Simulation summary

vdW-DF2 run on Pd5Se in C2/m (remark: doubtful: it includes the strain energy of another functional's geometry) finished: formation enthalpy = 0.10 eV/atom
optB88-vdW run on As2CuMg2O8 in P-1 (remark: doubtful: it includes the strain energy of another functional's geometry) finished: formation enthalpy = -1.66 eV/atom
DFT (PBEsol) run on La3Pt2Si4 in C2/m, neutral Pt vacancy, 27-atom cell finished: near-Fermi-level density of states (DOS, window half-width ≈ 0.4 eV) = 0.625 states/eV per atom
r2SCAN meta-GGA run on Cu3BiS4 in Pmn21, Mo substituting for Bi, 1 in 4 finished: near-Fermi-level density of states (DOS, window half-width ≈ 0.4 eV) = 0.531 states/eV per atom
BEEF-vdW run on TiNiSi in P-62m, Ga substituting for Si (next to 3 Ni and 6 Ti), 1 in 9 finished: substitutional energy = 1.14 eV
N12 run on CoFe2Pt in I-4m2 finished: near-Fermi-level density of states (DOS, window half-width ≈ 0.4 eV) = 1.065 states/eV per atom, near-E_F spin polarization = -52.20 %, maximum spin magnetic moment on a single atom = 2.678 μ_B
HSE06 hybrid DFT run on ordered Mg0.25Hg0.25Zn0.5Se in Cm finished: a-axis length = 15.46 angstrom, length of lattice vector b = 4.154 angstrom, lattice constant c = 7.160 angstrom, ρ = 5.474 g/cm3, mean nearest-neighbour (NN) spacing = 2.509 angstrom, conventional unit-cell parameter β = 117.6 deg
HSE06 hybrid DFT run on Si6Sn in C2/m, neutral Si self-interstitial, 42-atom cell finished: calculated highest occupied to lowest unoccupied eigenvalue gap = 0.000 eV